Calculated properties

r²SCAN predicts that a substitutional gallium impurity at the silicon site in cubic IrNiSi in F-43m, cubic (1 in 8) has a density of states within about 0.4 eV of the Fermi energy of 0.440 states/eV per atom.

BEEF-vdW gives HfZrTi2S4Se4 in C2/m a density of states within about 0.4 eV of the Fermi energy of 0.367 states/eV per atom.

LDA predicts that Sr substituting for La in Mg2LaAs2 in P-3m1 (1 in 9) has a density of states within about 0.4 eV of the Fermi energy of 0.358 states/eV per atom.

HSEsol predicts that orthorhombic Pd8InSn2 in Immm, orthorhombic has a density of states within about 0.4 eV of the Fermi energy of 0.252 states/eV per atom.

r²SCAN predicts that a substitutional zirconium impurity at the tantalum site in D022 TaAl3 (11.1% Zr) has a density of states within about 0.4 eV of the Fermi energy of 0.185 states/eV per atom.

r²SCAN gives a neutral missing gold atom (site 5 of 5) in tetragonal Mg3Au12In in P4/mmm, tetragonal (32-atom cell) a density of states within about 0.4 eV of the Fermi energy of 0.299 states/eV per atom.

r2SCAN+SOC predicts that AuCu2AlS4 in I-42m has a density of states within about 0.4 eV of the Fermi energy of 0.595 states/eV per atom.

r²SCAN predicts that a neutral tantalum antisite on the titanium site (site 1 of 2) in monoclinic Ti4TaNb3C8 in C2/m, monoclinic (48-atom cell) has a density of states within about 0.4 eV of the Fermi energy of 0.300 states/eV per atom.

HSE06 gives a neutral Ga vacancy in Sr2Pt2GaAl in C2/c (24-atom cell) a density of states within about 0.4 eV of the Fermi energy of 0.431 states/eV per atom.

PBEsol gives W substituting for Nb in ZrTaNb2 in P4/mmm (5% W) a density of states within about 0.4 eV of the Fermi energy of 1.449 states/eV per atom.

rMS-RPBEl predicts that tetragonal Zr2Pd9Cu in P4/mmm, tetragonal has a density of states within about 0.4 eV of the Fermi energy of 0.656 states/eV per atom.

HSE06 gives a substitutional bismuth impurity at the antimony site (8-fold site) in tetragonal Nb2AlSb3 in P-4m2, tetragonal (1 in 24) a density of states within about 0.4 eV of the Fermi energy of 0.183 states/eV per atom.

r²SCAN predicts that 6R-TaSe2 in R3m has a density of states within about 0.4 eV of the Fermi energy of 0.530 states/eV per atom.

PBEsol gives a neutral Au vacancy in Sc5Rh2Au in Fmmm (32-atom cell) a density of states within about 0.4 eV of the Fermi energy of 0.984 states/eV per atom.

r2SCAN+SOC predicts that trigonal Ca6Pd2Ge in P31m, trigonal has a density of states within about 0.4 eV of the Fermi energy of 0.554 states/eV per atom.

SOGGA predicts that tetragonal IrGa4Al in I4/mcm, tetragonal has a density of states within about 0.4 eV of the Fermi energy of 0.389 states/eV per atom.

PBEsol predicts that a substitutional iron impurity at the iridium site (site 1 of 3) in orthorhombic Ir5Al in Cmmm, orthorhombic (1 in 30) has a density of states within about 0.4 eV of the Fermi energy of 0.902 states/eV per atom, a spin polarization ratio near the Fermi energy of -2.01 %, a total magnetization of the cell of 2.295 μB and a highest spin moment of any atom of 2.410 μB.

HSE06 predicts that a neutral missing lanthanum atom in orthorhombic CaLaAgSi3 in Fmmm, orthorhombic (24-atom cell) has a density of states within about 0.4 eV of the Fermi energy of 0.240 states/eV per atom.

PBEsol gives Ag substituting for Ti in Hf2Nb2TiC5 in R3m (1 in 4) a density of states within about 0.4 eV of the Fermi energy of 0.355 states/eV per atom.

HSE06 gives a neutral Y vacancy in YCu6O8 in Fm-3m (60-atom cell) (remark: doubtful: a missing or small moment may come from starting with too little spin, or none) a density of states within about 0.4 eV of the Fermi energy of 0.353 states/eV per atom.

MS-B86bl gives tetragonal MgSc4Zr in P4/mmm, tetragonal a density of states within about 0.4 eV of the Fermi energy of 1.387 states/eV per atom.

r²SCAN gives a substitutional cadmium impurity at the palladium site (site 1 of 3) in tetragonal Mg2Pd8Zn in P4/mmm, tetragonal (1 in 32) a density of states within about 0.4 eV of the Fermi energy of 0.612 states/eV per atom.

optB88-vdW gives a neutral Al vacancy (next to 9 Al and 2 Mn) in MnCoAl12 in Amm2 (28-atom cell) a density of states within about 0.4 eV of the Fermi energy of 0.361 states/eV per atom.

r²SCAN gives Ta4Ag7PdCu4 in I4mm a density of states within about 0.4 eV of the Fermi energy of 0.484 states/eV per atom.

WC predicts that tetragonal Ba4As in I4/m, tetragonal has a density of states within about 0.4 eV of the Fermi energy of 0.856 states/eV per atom.

optPBE-vdW predicts that HfPd6Al in P4/mmm has a density of states within about 0.4 eV of the Fermi energy of 0.450 states/eV per atom.

HSE06 predicts that TaW3Mo2 in P4/mmm has a density of states within about 0.4 eV of the Fermi energy of 0.357 states/eV per atom.

MS-B86bl predicts that a neutral Mg-on-Al antisite in CaMg8Al4 in C2/m (26-atom cell) has a density of states within about 0.4 eV of the Fermi energy of 0.385 states/eV per atom.

PBEsol predicts that tetragonal BaMnAlIn2 in P4/mmm, tetragonal has a density of states within about 0.4 eV of the Fermi energy of 0.524 states/eV per atom, a G_VRH of 38.01 GPa, a modulus of elasticity (Hill average) of 95.67 GPa, a Hill-averaged Poisson ratio of 0.258, a longitudinal acoustic velocity (polycrystalline average) of 4.347 km/s and a polycrystalline transverse sound velocity of 2.481 km/s.

HISS predicts that orthorhombic Mg2Ir3Zn3 in Amm2, orthorhombic has a density of states within about 0.4 eV of the Fermi energy of 0.331 states/eV per atom.

PBEsol gives monoclinic La4Ni3PtSn2 in Cm, monoclinic a density of states within about 0.4 eV of the Fermi energy of 0.732 states/eV per atom and a mixing energy relative to La2Ni2Sn and La2Pt2Sn in the Cmmm structure of -5.301 meV atom⁻¹.

optB88-vdW gives a substitutional manganese impurity at the germanium site in cubic Fe3Ge in Fm-3m, cubic (1 in 8) a density of states within about 0.4 eV of the Fermi energy of 0.989 states/eV per atom, a spin polarization ratio near the Fermi energy of -7.45 %, a total magnetization of the cell of 46.75 μB and a highest spin moment of any atom of 2.498 μB.